First-principles data

r2SCAN meta-GGA run on orthorhombic TiGeSi2O8 (space group Immm, No. 71), (001) plane strained biaxially by -0.8% finished: lowest zone-centre optic mode frequency (negative when imaginary) = 127.8 1/cm, mean electronic dielectric constant ε∞ = 4.348, directionally averaged long-wavelength refractive index = 2.085
GGA-PBEsol run on hexagonal lithium peroxide, uniaxially strained by -0.5% along [11-20] finished: lowest zone-centre optic mode frequency (negative when imaginary) = 133.3 1/cm, average lattice thermal conductivity at 300 K = 6.208 W/(m·K), lattice thermal conductivity perpendicular to the c axis at 300 K = 6.821 W/(m·K), mean phonon thermal conductivity κph at 300 K, excluding phonon-isotope scattering = 6.267 W/(m·K)
HSE06 hybrid DFT run on tetragonal Ir2CaBP (space group I4mm, No. 107) finished: calculated energy band gap = 0.00 eV
r2SCAN meta-GGA run on stannite-type HgCu2SiTe4 finished: volume per atom = 28.0 Å³/atom